[DFT (r2SCAN)] Sr2AlNbO6 in I4/m, -2.4% uniaxial strain along [110] (remark: doubtful): cell volume per atom = 11.7 Å³/atom